Calculated properties

When Se₅Ta (Cmcm) (external pressure of 3 GPa) is calculated with rVV10, the computed band gap is 0.00 eV.
We ran r²SCAN on LaScSe₃ (P2₁/m) (remark: doubtful) and found that its static permittivity is 21.3.